Computed values

At the DFT (PBEsol) level, Br<sub>2</sub>CdClRb (space group No. 11) (biaxially strained by +1.5% in the (001) plane) shows a min. optical phonon freq. at Γ (imag. as negative) of 34.89 1/cm, a relative permittivity ε<sub>r</sub> (electronic contribution, averaged over directions) of 3.306 and a direction-averaged n(0) of 1.818.
At the DFT (PBEsol) level, C<sub>3</sub>Si<sub>2</sub>Ti (space group No. 44) shows a min. optical phonon freq. at Γ (imag. as negative) of 210.7 1/cm.
According to PET-MAD-S 1.6+D3(BJ) (machine-learned potential), ClSbSe (space group No. 12) (biaxially strained by +1% in the (100) plane) has a min. optical phonon freq. at Γ (imag. as negative) of 33.91 1/cm.
At the HSEsol level, Cu<sub>2</sub>LaPt (space group No. 160) shows a min. optical phonon freq. at Γ (imag. as negative) of 75.41 1/cm.
According to DFT (PBEsol), AlNbO<sub>6</sub>Pb<sub>2</sub> (space group No. 225) has a min. optical phonon freq. at Γ (imag. as negative) of 18.34 1/cm.
According to PET-OMat-S (machine-learned potential), Hf<sub>2</sub>IrPd (space group No. 139) has a min. optical phonon freq. at Γ (imag. as negative) of 17.87 1/cm.
At the r2SCAN meta-GGA level, MnSnNi10 (space group C2/m) shows a min. optical phonon freq. at Γ (imag. as negative) of 101.6 1/cm.
According to DFT (PBEsol), AuMoPt<sub>2</sub> (space group No. 123) has a min. optical phonon freq. at Γ (imag. as negative) of 67.05 1/cm.
At the DFT (PBEsol) level, LuO<sub>6</sub>SbTi (space group No. 149) shows a min. optical phonon freq. at Γ (imag. as negative) of 94.99 1/cm, a relative permittivity ε<sub>r</sub> (electronic contribution, averaged over directions) of 4.890, a direction-averaged n(0) of 2.211 and a double refraction (n<sub>e</sub> − n<sub>o</sub>) of -0.244.
At the r2SCAN meta-GGA level, orthorhombic chromium monoboride (+2.4% shear deformation between [100] and [010]) shows a min. optical phonon freq. at Γ (imag. as negative) of 286.8 1/cm.
According to DFT (PBEsol), GaGeLaZn<sub>2</sub> (space group No. 44) has a min. optical phonon freq. at Γ (imag. as negative) of 42.62 1/cm, a λ<sub>ep</sub> of 0.324 and a 300 K electron mean free path of 8.803 nm.
According to DFT-LDA, PdSn (space group Cmcm) has a min. optical phonon freq. at Γ (imag. as negative) of 73.36 1/cm.
At the PET-OMat-S (machine-learned potential) level, CoPt<sub>3</sub> (space group No. 12) (biaxially strained by +3.6% in the (001) plane) shows a min. optical phonon freq. at Γ (imag. as negative) of 70.30 1/cm.
At the MACE-MPA-0 (machine-learned potential) level, InMgNSc<sub>2</sub> (space group No. 123) shows a min. optical phonon freq. at Γ (imag. as negative) of 108.5 1/cm.
At the r2SCAN meta-GGA level, spinel cadmium indate (+2.4% biaxial strain in (111), no Poisson relaxation) shows a min. optical phonon freq. at Γ (imag. as negative) of 88.30 1/cm.
At the DFT (PBEsol) level, Al<sub>7</sub>Ba<sub>2</sub>Sn (space group No. 115) shows a min. optical phonon freq. at Γ (imag. as negative) of 64.49 1/cm, a phonon resistivity ρ<sub>ph</sub> perpendicular to c at T = 300 K of 13.79 μΩ cm, an e-ph resistivity at 300 K (I ∥ c) of 101.4 μΩ cm, a λ<sub>ep</sub> of 0.318 and a 300 K electron mean free path of 11.58 nm.